First-principles data

We ran PBEsol on a Se_{P} center (site 1 of 2) in Sc4P3Te (No. 194) (1 out of 18) and found that its N(E) within ~0.4 eV of EF is 0.290 states/eV per atom. When a V_{Ni}^0 center (5-fold site) in strontium nickel antimonide (SrNi2Sb2) (No. 129) (supercell size: 30 atoms) is calculated with r2SCAN, the N(E) within ~0.4 eV of EF is 0.549 states/eV per atom. When BaInP (P4/nmm) is calculated with PET-OMAD-S (machine-learned potential), the G_VRH is 18.27 GPa, the Hill-averaged Young's modulus is 46.00 GPa, the C11 is 55.87 GPa, the C12 is 32.79 GPa, the C13 is 5.42 GPa and the C33 is 87.19 GPa. When a Bi_{Mo} center in chromium molybdenum fluoride (CrMoF6) (No. 148) (1 out of 4) is calculated with r2SCAN, the theoretical largest energy gap near the Fermi level is 1.644 eV and the theoretical E_LUMO − E_HOMO is 1.644 eV. We ran r²SCAN+rVV10 on an Ag_{Mn} center (12-fold site) in ε-Mn4N (1 out of 32) and found that its substitution energy is -0.5 eV. When a (110) slab of Zr-Pd-Ag compound ZrPdAg (No. 107) (slab thickness = 12.3 Å) is calculated with rev-vdW-DF2, the N(E) within ~0.2 eV of EF is 0.646 states/eV per atom. We ran r2SCAN on strontium zinc mercury oxide (Sr2ZnHgO4) (No. 10) and found that its V/N is 20 Å³/atom. We ran r²SCAN+D3(BJ)-ATM on a (110) slab of cadmium tin oxide (CdSnO2) (No. 11) (slab thickness = 8.3 Å) and found that its electron affinity χ is 3.5 eV.